formula; system; theory; remark; result
B diffusion along the Σ19 (116)[1-10] symmetric tilt grain boundary in bcc Mo; -; DFT-PBEsol; the same calculation in r2SCAN missed its lab check; migration barrier of the interstitial B (along [1-10]) 1.39 eV
B diffusion along the coincidence interface of Rh(111) with two sheets of graphene; matched at 13:16 surface cells, rotated by 13.9°, graphene strained by -1.6% and -1.6%; rev-vdW-DF2; "the same calculation in r2SCAN missed its lab check; an idealized interface"; "migration barrier of the interstitial B (along [-101]) 0.60 eV; migration barrier of the interstitial B (along [1-21]) 0.60 eV"